DFT results

bare Cu(111) slab, Si atom (bonded to 3 O and C) of intact adsorbed (3-aminopropyl)triethoxysilane, at a coverage of 0.67/nm² / PBEsol ΔSCF on r²SCAN+rVV10 geometries (remark: not checked against measurements; the hole is probably overscreened in this small cell) / core-level Si 2p3/2 binding-energy shift (relative to Si bonded to 3 O and C in gaseous APTES, after adding the adsorbate-free surface's work function): -0.11 eV
clean monoclinic HfO2(-111) surface, Si atom (bonded to O and 3 C) of intact adsorbed SiMe3(OMe), at a coverage of 0.76/nm² / PBEsol ΔSCF on r²SCAN+rVV10 geometries (remark: not checked against measurements) / core-level Si 2p3/2 binding-energy shift (relative to Si bonded to O and 3 C in gaseous SiMe3(OMe)): 0.43 eV